Simulation summary

We ran r2SCAN meta-GGA on the (010) surface of Sr2Al6O11 (space group Pnnm) and found that its surface formation energy is 1.6 J m-2.

We ran r²SCAN+rVV10, averaged at 300 K on BiTaO4 (space group P-1) and found that its ⟨mh*⟩ is 1.43 m0.

When interstitial H in Bi4SeS5 (space group C2/m) is calculated with a hydrogen-like model (on r²SCAN+rVV10's band mass) (remark: a hydrogen-like estimate), the HSE06 donor charge transition level below the conduction band minimum is 0.00 eV and the HSE06 trap depth of the deepest defect level, relative to the nearest band edge is 0.00 eV.

We ran r²SCAN+rVV10 on MgMo3S4 (space group P-1, no. 2) and found that its volumetric mass density is 5.22 g/cm³, its formation energy ΔEcp relative to the most competing phases is -9 meV per atom and its energy of cohesion is 5.01 eV per atom.